Calculated properties

Within PET-OMat-S (machine-learned potential), a (001)-oriented NaCl-type cadmium selenide surface (11.5 Å film) is found to have a surface energy σ of 0.21 J m⁻².
B4PN3 (P-43m) was studied in PBEsol, where its volume per atom equals 7.3 Å³ per atom.
ordered In$_{1.5}$Ga$_{0.5}$NAs (Fmm2, no. 42) was studied in PBEsol, where its computed energy gap equals 0.00 eV.
The point defect V$_\text{In}^{×}$ in stannite CuZn$_{2}$InSe$_{4}$ (32-atom cell, from the pure elements) was studied in PBE (remark: doubtful: it includes the strain energy of another functional's geometry), where its energy of formation equals 2.45 eV.
a (100)-oriented ordered Mg$_{0.5}$Zn$_{0.5}$F$_{2}$ surface (Cmmm, no. 65) (10.1 Å film) was studied in PBEsol, where its computed energy gap equals 4.04 eV.
Within revTPSS, a thin film exposing the (100) face of magnesium metasilicate (about 10 Å thick (on the ordered crystal's own axes), with Sn for the outermost Si) is found to have an electron affinity (EA) of 3.84 eV.
Within r²SCAN, a (11-20)-oriented ordered Hf$_{0.5}$Zr$_{0.5}$Se$_{2}$ surface (R-3m, no. 166) (9.9 Å film) is found to have an electron affinity (EA) of 4.80 eV.
An atomically thin sheet of triclinic BiInI2Br4 (P1, #1) (1 layer) was studied in rVV10, where its average nearest-neighbor distance ⟨d$_{NN}$⟩ equals 2.832 Å, its geometric thickness (center to center of the outermost atoms) equals 3.679 Å, its cell parameter a equals 7.212 Å and its unit-cell parameter b equals 12.37 Å.
Within LDA, a (110)-oriented CsCl-type nickel monoaluminide surface (12.0 Å film) is found to have an average nearest-neighbor distance ⟨d$_{NN}$⟩ of 2.424 Å, a film thickness t from the outermost nuclear positions of 10.21 Å and a minimum interatomic distance of 2.365 Å.
Within r²SCAN, AgCu$_{2}$ (P-3m1, no. 164) is found to have a cell parameter a of 2.708 Å, a unit-cell parameter c of 6.432 Å, a D$_{calc}$ of 9.550 g/cm^3, an average nearest-neighbor distance ⟨d$_{NN}$⟩ of 2.570 Å and a minimum interatomic distance of 2.500 Å.
titanium orthosilicate (Cmmm, no. 65) was studied in LDA, where its bulk modulus B$_{0}$ equals 275 GPa.
K3NaS2O8 (P-3m1) was studied in r²SCAN (remark: doubtful: it includes the strain energy of another functional's geometry), where its formation energy equals -2.07 eV per atom.
In$_{2}$Al$_{4}$N$_{5}$P (P3m1, no. 156) was studied in PBEsol, where its density of states within about 0.4 eV of the Fermi energy equals 0.046 states/eV per atom.
Within PBEsol, a (010)-oriented PdAuSn$_{8}$ surface (C222, no. 21) (11.6 Å film) is found to have a workfunction of 4.10 eV.
Within HSE06@PBE, a sheet of BiSbSeTe2 (R3m) (2 layers) (remark: doubtful) is found to have an electron affinity (EA) of 4.42 eV.
a (110)-oriented NiCuAl$_{2}$ surface (P4/mmm, no. 123) (6.1 Å film) was studied in WC (remark: doubtful: it includes the strain energy of another functional's geometry), where its surface energy σ equals 1.45 J m⁻².
Within PBEsol, a (0001)-oriented ScInO$_{3}$ surface (R-3, no. 148) (14.3 Å film) is found to have a valence band maximum below the vacuum level of 6.30 eV.
Within MACE-MPA-0 (machine-learned potential), the point defect O$_\text{N}$ in epsilon-tantalum nitride (P-62m, no. 189) (1 in 18) is found to have a substitution energy E$_{sub}$ of -1.16 eV.
Within r²SCAN, TiTaCo$_{6}$ (P4/mmm, no. 123) is found to have a density of states within about 0.4 eV of the Fermi energy of 0.880 states/eV per atom.
a (010)-oriented MnWSi$_{2}$ surface (Amm2, no. 38) (9.0 Å film) was studied in PBEsol (remark: doubtful), where its computed energy gap equals 0.00 eV.
MgCdTe2 (R3m) was studied in r²SCAN, where its computed direct band gap equals 1.833 eV.
TiWTa$_{2}$Ge$_{4}$Si$_{4}$ (C222, no. 21) was studied in r2SCAN+rVV10, where its density of states within about 0.4 eV of the Fermi energy equals 0.327 states/eV per atom.
Within rev-vdW-DF2, a two-dimensional crystal of ordered Sn$_{0.5}$Ge$_{0.5}$Se$_{0.5}$Te$_{0.5}$ (Pmc2$_{1}$, no. 26) (3 layers) is found to have a computed energy gap of 0.67 eV.
The (010) surface of Zn2SSe (Pmc21) (20.2 Å film) was studied in PBE0@PBE, where its electron affinity (EA) equals 3.25 eV.